## *HCOOH → *COOH + *H on Mo(110) predosed with fluorine to 10.7 atoms nm⁻², periodic surface cell of 1.12 square nanometres
harmonic transition-state theory on optB88-vdW//rev-vdW-DF2 results
remark: the same calculation in rev-vdW-DF2 missed its lab check on clean surfaces' barriers; the layer has a lower arrangement that the search missed; the barrier may be too high, as the path starts above the reactants' lowest state; the layer rearranges into a higher form than its reference, and a lower one may exist; any barrier to entering the layer is left out
log10 of the probability of reaction per impinging gas molecule at 300 °C, provided the layer does not block it: 0.0

## the reaction Ru(acac)3* → Ru(acac)2* + acac* on Ru(0001) precovered with 5.0 H per nm², 1.59 nm² cell, acac: acetylacetonate
harmonic transition-state theory on rev-vdW-DF2 results
remark: this method missed its lab check on clean surfaces' barriers; the search may have missed a lower arrangement of the layer; any barrier to entering the layer is left out; DFT didn't follow the whole path; may be too fast, as any rise to the separated fragments isn't counted
log10 of the probability of reaction per impinging gas molecule at 300 °C, provided the layer does not block it: 0.0